Calculated properties

ordered Nb3Al0.5Ga0.5 [No. 200] | HSE06 | density of states N(E) averaged over approximately EF ± 0.4 eV: 0.948 states/eV per atom | enthalpy of mixing ΔH_mix from the Pm-3n end members Nb3Al and Nb3Ga: -6.668 meV per atom
FePt3Au2 [No. 12] | r²SCAN | ΔEf: -0.08 eV atom⁻¹
(1 1 0) Y5Ir4Ni surface [No. 123], 4.7 Å slab | r2SCAN+rVV10 | surface energy: 1.44 J m⁻²
Pd2Ga2Al, (10-10) film, about 11 Å thick (on the ordered crystal's own axes) | PBEsol | cell length a: 4.221 angstrom | lattice parameter b: 5.143 angstrom | nearest-neighbor distance averaged over all atoms: 2.504 angstrom | z_max − z_min of the atomic positions: 9.708 angstrom
La2S3 (lanthanum(III) sulfide) [No. 12], (0 1 0) slab, 6.3 Å slab | HISS | calculated minimum direct energy gap: 3.599 eV; vs lab value: bulk La2S3 (γ, Th3P4-defect structure, I-43d): optical gap 2.8 eV
HfZrGa2 [C2], neutral O interstitial, 32-atom cell | r²SCAN | maximum host-atom displacement Δr_max: 0.163 angstrom
Pd2In3 [P-3m1], Nb substituting for Pd, 8.33% Nb | r²SCAN | cell length a: 4.588 angstrom | lattice constant c: 5.558 angstrom | mean dopant-site bond length (CN = 11): 2.921 angstrom | ΔV_atom/V_atom: 1.488 %
(0001) Fe4CoAl2 surface [No. 166], 5.8 Å slab | PBEsol | E_vac − EF: 4.46 eV
Pb4O2SBr2 [C2/m], sheet, 1 layer | HSE06 | calculated energy gap: 2.50 eV
Ba2Zn2SiSn [P-6m2], (11-20) surface, 9.0 Å film | HSE06 (remark: doubtful: it includes the strain energy of another functional's geometry) | surface energy: 0.67 J m⁻²
YSi2 (yttrium disilicide), (10-11)-oriented film, thickness ≈ 8 Å, Sn substituted for the outermost Si | rev-vdW-DF2 | E_vac − EF: 4.19 eV
(0 0 1) LaPt2Ge surface [No. 63], 12.5 Å slab | r²SCAN | nearest-neighbor distance averaged over all atoms: 2.589 angstrom | slab thickness between the outermost nuclei: 11.13 angstrom | shortest interatomic distance: 2.425 angstrom
ordered Sn0.5Ge0.5Se0.5Te0.5 [No. 8], Sb_Se center, 1 out of 9 | HSE06 | calculated energy gap between occupied and unoccupied states: 0.000 eV
ordered Cu2Zn0.5Cd0.5SnS4 [No. 5] | WC (remark: doubtful: it includes the strain energy of another functional's geometry) | ΔEf: -0.45 eV atom⁻¹
TaNbMoP3 [Cm] | r²SCAN | calculated energy gap: 0.00 eV
(0 0 1) Fe2Ni surface [No. 62], 11.3 Å slab | EAM (force field) | surface energy: 1.93 J m⁻²